First-principles data

Formula; Space group; Method; Electronic density of states near the Fermi level (within about 0.2 eV) [states/eV per atom]; Directionally averaged bare plasma frequency [eV]; Direction-averaged ρλ [10⁻¹⁶ Ω m²]
intermetallic LaScNiCu; Amm2, orthorhombic; r2SCAN meta-GGA; 0.767; 3.516; 15.12